Simulation summary

One nitrogen atom captured by a single vacancy in tantalum (Ta) (Im3̄m, no. 229) (N in 6-fold Ta coordination) was studied in r2SCAN, where its N Bader charge equals -1.77 e and its V_Bader(N) equals 9.6 Å3. An N atom (in C2H6NZr; bonded to 2 C and Zr) of the adsorbed product of the step O-H* + (O)2Zr(NMe2)2* → (O)3Zr(NMe2)* + HNMe2 (earlier: Zr(NMe2)4 binds at O-H and loses NMe2 as HNMe2, then the grafted group loses NMe2 as HNMe2 to another O-H) on hydroxylated m-ZrO₂(1̄11) slab with 4.5 bridge-bonded OH per nm² of surface (surface concentration Γ = 0.75 nm⁻²) was studied in r²SCAN on r²SCAN+rVV10 geometries (remark: the product may have lower forms), where its Bader charge on N in the ground state equals -1.33 e, its Bader charge of N with the core hole (hole charge included) equals -1.21 e and its adsorbate Bader electron gain in the core-hole state (overstates charge transfer) equals 0.26.